Calculations on the reaction SnH4(g) → SnH3* + H* (dissociative adsorption) at the two atoms of one dimer (bare Ge and bare Ge) on clean germanium (001) surface with a 2×1 reconstruction (slab model with a 2.56 nm² lateral cell) with r2SCAN+rVV10 yield a Sn-Ge distance at the transition state (a bond that the reaction forms) of 3.08 Å, a H-Ge distance at the transition state (a bond that the reaction forms) of 1.67 Å, a Sn-H distance at the transition state (a bond that the reaction breaks) of 1.98 Å and a lower bound on the transition state's imaginary frequency of 80 cm-1.